Computed values

Task: estimate the HSEsol result for HfLu₂O₇Si [Cm].
Answer: calculated E_g 6.02 eV

Task: estimate the PBE+D3(BJ) result for Cl₄Hf [P2/c] (ε_[001] = -1%, uniaxial) (remark: doubtful).
Answer: directionally averaged hole effective mass (harmonic mean) 1.673 m₀

Task: estimate the GGA-PBEsol result for Cd2Mg3O5 [I-4m2].
Answer: V/N 13.5 Å^3/atom

Task: estimate the HSEsol result for rutile O₂Sn [P4₂/mnm] (+1.2% (110) biaxial strain) (remark: doubtful: it includes the strain energy of another functional's geometry).
Answer: energy difference ΔE with respect to the unstrained lattice 15.69 meV/atom